Calculated properties

At the harmonic transition-state theory on optB88-vdW//rev-vdW-DF2 level, the reaction CHC* → CH* + C* on Si-terminated tetragonal MoSi2(112) (remark: the same calculation in rev-vdW-DF2 missed its lab check on barriers; the surface itself rearranges; a much lower path may exist) shows a log10(k_rev/s⁻¹) at 300 °C, per site at unit coverages of 0.1.
According to harmonic transition-state theory on optB88-vdW//rev-vdW-DF2, ligand dissociation AlH(N(CH3)2)* → AlH* + N(CH3)2* on the Al/Ir-terminated (110) facet of IrAl (remark: the same calculation in rev-vdW-DF2 missed its lab check on barriers; the barrier may be far too high, as the path may not begin at the reactant's lowest pose) has a log10(k_rev/s⁻¹) at 300 °C, per site at unit coverages of 10.2.
According to harmonic transition-state theory on optB88-vdW//rev-vdW-DF2, the reaction HCl* → Cl* + H* on Si-terminated C54-TiSi2(111) precovered with 7.3 Cl per nm² (slab cell with a surface area of 1.36 nm²) (remark: the same calculation in rev-vdW-DF2 missed its lab check on clean surfaces' barriers; the surface itself rearranges; an adsorbed state may be short-lived; the layer has a lower arrangement that the search missed; counts from the reactant's rearranged layer; the top may be too high, as its layer is in a higher form than the reactant's; may include a further rebuilding of the surface) has a log10(k_rev/s⁻¹) at 300 °C, per site at unit coverages of 1.4.
According to harmonic transition-state theory on RPBE//rev-vdW-DF2, Ru(PF3)5* → Ru(PF3)4* + PF3* on Ru(0001) precovered with 3.8 N atoms/nm² (slab cell with a surface area of 1.59 nm²) (remark: an adsorbed state may be short-lived; the barrier may be too high, as the path starts above the reactants' lowest state; further bonds break past the saddle) has a log10(k_rev/s⁻¹) at 300 °C, per site at unit coverages of -11.9.
According to harmonic transition-state theory on optB88-vdW//rev-vdW-DF2, the dissociation of adsorbed WO into adsorbed W and O on Si-terminated tetragonal WSi2(112) (remark: the same calculation in rev-vdW-DF2 missed its lab check on barriers; the surface itself rearranges; the saddle has no imaginary mode on a rigid slab; a much lower path may exist) has a log10(k_rev/s⁻¹) at 300 °C, per site at unit coverages of 6.8.
According to harmonic transition-state theory on r2SCAN+rVV10//rev-vdW-DF2, SiH3I(a) → SiH3(a) + I(a) on the Mo(111) facet (remark: the same calculation in rev-vdW-DF2 missed its lab check on barriers; it probably has a faster way to split; no saddle, as the path falls straight to the products; a reactant or product has no intact minimum) has a log10(k_rev/s⁻¹) at 300 °C, per site at unit coverages of -9.6.
At the harmonic transition-state theory on RPBE//rev-vdW-DF2 level, the Al-terminated γ-TiAl(110) surface reaction TiF4* + Al(CH3CH(CH2)CH3)2* → TiF3* + Al(CH3CH(CH2)CH3)2F* (remark: may include the slab's own magnetism; no saddle was found on the path) shows a log10(k_rev/s⁻¹) at 300 °C, per site at unit coverages of 11.8.
According to harmonic transition-state theory on optB88-vdW//rev-vdW-DF2, the reaction Al(CH3)2* + TaI5* → Al(CH3)2I* + TaI4* on Al-terminated Al3Ta(110) (remark: the same calculation in rev-vdW-DF2 missed its lab check on barriers; further bonds break past the saddle) has a log10(k_rev/s⁻¹) at 300 °C, per site at unit coverages of -0.1.
According to harmonic transition-state theory on r2SCAN+rVV10//rev-vdW-DF2, the reaction NbCp(CO)4* → NbCp(CO)3* + CO* on Si-terminated NbSi2(10-12) (remark: the same calculation in rev-vdW-DF2 missed its lab check on barriers; the surface itself rearranges) has a log10(k_rev/s⁻¹) at 300 °C, per site at unit coverages of -3.4.
According to harmonic transition-state theory on optB88-vdW//rev-vdW-DF2, the reaction H2* → 2 H* on Ir(111) precovered with 9.7 O per nm² (1.03 nm² cell) (remark: the same calculation in rev-vdW-DF2 missed its lab check on clean surfaces' barriers; the layer rearranges into a higher form than its reference, and a lower one may exist; the barrier may be too high, as the path starts above the reactants' lowest state; a stray imaginary mode, so a lower structure may lie near; the search may have missed a lower arrangement of the layer; DFT didn't follow the whole path) has a log10(k_rev/s⁻¹) at 300 °C, per site at unit coverages of 12.3.